Q: What does HSE06 give for GaPtMgCaO₆ (R3, no. 146)?
A: The density of states within about 0.4 eV of the Fermi energy is 0.322 states/eV per atom, the G_VRH is 67.82 GPa, the E_Hill is 181.0 GPa, the elastic constant C11 is 301.3 GPa, the elastic constant C12 is 158.2 GPa and the elastic constant C13 is 129.4 GPa.